DFT results

At the r2SCAN level, BaCa2O6Sr3 (C2/m, no. 12) shows a mass density of 4.755 g/cm³, an average nearest-neighbor distance of 2.447 angstrom, an a of 11.41 angstrom, a b-axis length of 5.139 angstrom, a c lattice constant of 7.233 angstrom and a lattice angle β of the conventional cell of 108.3 degrees.

At the r2SCAN level, Ag5Al (P-62m, no. 189) shows a mass density of 9.303 g/cm³, an average nearest-neighbor distance of 2.840 angstrom, an a of 4.983 angstrom, a c lattice constant of 4.701 angstrom and an average distance from the Ag site to its 12 nearest neighbors of 2.880 angstrom.

According to r2SCAN, C2ScY3 (R-3m, no. 166) has a mass density of 4.258 g/cm³, an average nearest-neighbor distance of 2.405 angstrom, an a of 7.092 angstrom, a c lattice constant of 18.03 angstrom, an avg. distance from Y to its 3 NNs of 2.469 angstrom and an avg. distance from Sc to its 3 NNs of 2.335 angstrom.

At the r2SCAN level, V2CuSi (P4/mmm) shows a mass density of 6.471 g/cm³, an average nearest-neighbor distance of 2.511 angstrom, an a of 3.552 angstrom, a c lattice constant of 3.937 angstrom and an average distance from the Si site to its 12 nearest neighbors of 2.605 angstrom.

According to r2SCAN, AgCoP (P4/nmm) has a mass density of 7.842 g/cm³, an average nearest-neighbor distance of 2.322 angstrom, an a of 3.772 angstrom, a c lattice constant of 5.886 angstrom and a d_avg (Ag site to first-shell neighbours) of 2.525 angstrom.

At the r2SCAN level, AgPdRhZr (Pmmm, no. 47) shows a mass density of 10.43 g/cm³, an average nearest-neighbor distance of 2.754 angstrom, an a of 3.722 angstrom, a b-axis length of 4.059 angstrom, a c lattice constant of 4.306 angstrom and an average distance from the Ag site to its 12 nearest neighbors of 2.853 angstrom.

At the r2SCAN level, Mo2NbSb (P4_2/mmc, no. 131) shows a mass density of 9.909 g/cm³, an average nearest-neighbor distance of 2.636 angstrom, an a of 5.142 angstrom, a c lattice constant of 5.153 angstrom and an average distance from the Mo site to its 14 nearest neighbors of 2.989 angstrom.

According to r2SCAN, HgLaMg2P3 (P6_3/mmc, no. 194) has a mass density of 4.736 g/cm³, an average nearest-neighbor distance of 2.630 angstrom, an a of 4.270 angstrom, a c lattice constant of 21.37 angstrom and an average distance from the Hg site to its 3 nearest neighbors of 2.465 angstrom.

At the r2SCAN level, Mg2Sn2Sr (I4/mmm, no. 139) shows a mass density of 4.407 g/cm³, an average nearest-neighbor distance of 3.047 angstrom, an a of 4.769 angstrom, a c lattice constant of 12.38 angstrom and an average distance from the Mg site to its 4 nearest neighbors of 2.902 angstrom.

According to r2SCAN, AgGa2LiSe4 (I-42m, no. 121) has a mass density of 4.949 g/cm³, an average nearest-neighbor distance of 2.468 angstrom, an a of 5.557 angstrom, a c lattice constant of 12.39 angstrom and an average distance from the Se site to its 4 nearest neighbors of 2.504 angstrom.

At the r2SCAN level, AlCZr2 (R-3m, no. 166) shows a mass density of 5.313 g/cm³, an average nearest-neighbor distance of 2.483 angstrom, an a of 3.316 angstrom, a c lattice constant of 21.80 angstrom and an average distance from the Al site to its 12 nearest neighbors of 3.179 angstrom. In the lab, AlCZr2 (P63/mmc) shows a density of 5.3 g/cm³ (theoretical density from lattice parameters).

According to PBEsol, HfMoN2 (Pnnm, no. 58) has a mass density of 11.70 g/cm³, an average nearest-neighbor distance of 2.218 angstrom, an a of 5.033 angstrom, a b-axis length of 5.742 angstrom, a c lattice constant of 2.971 angstrom and an average distance from the Hf site to its 6 nearest neighbors of 2.224 angstrom.

At the r2SCAN level, GeLi2S4Zn (I-42m, no. 121) shows a mass density of 2.953 g/cm³, an average nearest-neighbor distance of 2.286 angstrom, an a of 5.273 angstrom, a c lattice constant of 11.33 angstrom and an average distance from the S site to its 4 nearest neighbors of 2.343 angstrom. Experiment gives GeLi2S4Zn (α, orthorhombic) a density of 2.922 g/cm³ (X-ray density).

According to r2SCAN, LaPd4Zn2 (I4/mmm, no. 139) has a mass density of 9.620 g/cm³, an average nearest-neighbor distance of 2.721 angstrom, an a of 6.695 angstrom, a c lattice constant of 5.355 angstrom and an average distance from the Pd site to its 11 nearest neighbors of 2.864 angstrom.

According to PBEsol, TaTe4Tl3 (I-43m, no. 217) has a mass density of 7.900 g/cm³, an average nearest-neighbor distance of 2.886 angstrom, an a of 8.185 angstrom and a d_avg (Te site to first-shell neighbours) of 2.607 angstrom.

According to r2SCAN, In2Al2AsBi3 (R3m) has a mass density of 6.250 g/cm³, an average nearest-neighbor distance of 2.689 angstrom, an a of 4.524 angstrom, a c lattice constant of 44.30 angstrom and an average distance from the Bi site to its 4 nearest neighbors of 2.808 angstrom.

At the HSE06 level, F6LiV (Fm-3m, no. 225) shows a mass density of 2.585 g/cm³, an average nearest-neighbor distance of 1.801 angstrom, an a of 7.615 angstrom and an average distance from the V site to its 6 nearest neighbors of 1.767 angstrom.

At the r2SCAN level, CsMg4P3 (P4/mmm, no. 123) shows a mass density of 2.664 g/cm³, an average nearest-neighbor distance of 2.714 angstrom, an a of 4.365 angstrom, a c lattice constant of 10.57 angstrom and an average distance from the Mg site to its 9 nearest neighbors of 2.896 angstrom.

According to PBEsol, GeNi6Si2 (P-62m, no. 189) has a mass density of 8.082 g/cm³, an average nearest-neighbor distance of 2.330 angstrom, an a of 6.432 angstrom, a c lattice constant of 2.758 angstrom and a d_avg (Ni site to first-shell neighbours) of 2.460 angstrom.

According to r2SCAN, Ag2Au2InSb (P-4m2, no. 115) has a mass density of 10.43 g/cm³, an average nearest-neighbor distance of 2.800 angstrom, an a of 4.442 angstrom, a c lattice constant of 6.829 angstrom and an average distance from the Ag site to its 4 nearest neighbors of 2.801 angstrom.

At the r2SCAN level, HfNiSi4Ti2 (Pm, no. 6) shows a mass density of 6.081 g/cm³, an average nearest-neighbor distance of 2.412 angstrom, an a of 4.915 angstrom, a b-axis length of 3.694 angstrom, a c lattice constant of 6.794 angstrom and a lattice angle β of the conventional cell of 99.66 degrees.

At the r2SCAN level, CaCuZn (P4/nmm, no. 129) shows a mass density of 4.595 g/cm³, an average nearest-neighbor distance of 2.708 angstrom, an a of 4.201 angstrom, a c lattice constant of 6.922 angstrom and an average distance from the Zn site to its 8 nearest neighbors of 2.737 angstrom.

At the HSE06 level, ordered BaSe0.25S0.5Te0.25 (Pmmm, no. 47) shows a mass density of 4.643 g/cm³, an average nearest-neighbor distance of 3.280 angstrom, an a of 4.686 angstrom, a b-axis length of 6.661 angstrom, a c lattice constant of 9.397 angstrom and an avg. distance from Se to its 6 NNs of 3.267 angstrom.

At the r2SCAN level, As2Ga3Sb (Pmn2_1, no. 31) shows a mass density of 5.394 g/cm³, an average nearest-neighbor distance of 2.481 angstrom, an a of 4.123 angstrom, a b-axis length of 12.39 angstrom, a c lattice constant of 5.795 angstrom and an average distance from the Ga site to its 4 nearest neighbors of 2.523 angstrom.